* MgZnGe2O6 (space group #15): DFT-HSE06 calculated energy band gap 4.32 eV
* HT-clinoenstatite MgSiO3, +3% (001) biaxial strain, out-of-plane dimension fixed: r2SCAN+rVV10 calculated energy band gap 5.16 eV; vs experimental value: unstrained MgSiO3 (enstatite, Pbca): band gap 8.8 eV (300 K, normal-incidence specular reflectance)
* Bi2Te3 (space group #166), biaxial ε_∥ = +0.75%, (0001) plane: DFT (LDA) (remark: doubtful: the gap is so narrow that the bands may be crossed or inverted) calculated energy band gap 0.11 eV; vs experimental value: unstrained Bi2Te3 (R-3m): band gap 0.15 eV (300 K)
* HgMg2SeTe2 (space group #119): DFT (LDA) calculated energy band gap 0.80 eV
* MgLaTl (space group #189), +1.6% axial strain along [11-20] at fixed cross-section: DFT-PBE calculated energy band gap 0.00 eV
* In6PAs4Sb (space group #156), +2.4% axial strain along [0001] at fixed cross-section: DFT (LDA) calculated energy band gap 0.00 eV
* MgSn2GeO4 (space group Cm): DFT (LDA) calculated energy band gap 1.36 eV
* ordered Ga0.5In0.5Sb (space group #156): RPBE calculated energy band gap 0.00 eV; vs experimental value: Ga0.5In0.5Sb (alloy, F-43m): band gap 0.43 eV
* ordered AlP0.5As0.5 (space group #156), biaxial ε_∥ = -2%, (0001) plane: DFT (LDA) calculated energy band gap 0.99 eV
* As2S3 (space group #2), uniaxially strained by -1.5% along [100]: HSE06@PBE calculated energy band gap 2.44 eV; vs experimental value: unstrained As2S3 (amorphous): optical gap 2.26 eV (298 K, photon energy where absorption coefficient is 100 cm-1)
* Ga2BAs3 (space group #156), external pressure of 1.5 GPa: DFT-HSE06 calculated energy band gap 0.89 eV
* Cu2InGaO4 (space group #164), +2.4% (10-10) biaxial strain, out-of-plane dimension fixed: DFT-PBE (remark: doubtful: the gap is so narrow that the bands may be crossed or inverted) calculated energy band gap 0.11 eV
* Sc2Ge2Te5 (space group #164), biaxial ε_∥ = +0.5%, (11-20) plane: DFT (LDA) calculated energy band gap 0.70 eV
* thiospinel Co3S4, [110]–[001] shear strain: +3.6%: DFT-PBE calculated energy band gap 0.00 eV
* In3GaN4 (space group P63mc), -1% biaxial strain in the (10-10) plane: DFT (LDA) calculated energy band gap 0.24 eV
* rutile SnO2 (space group P42/mnm), +2% biaxial strain in the (001) plane: GW (G₀W₀@PBE) calculated energy band gap 2.27 eV; vs experimental value: SnO2 (P42/mnm): band gap 3.7 eV (n-type)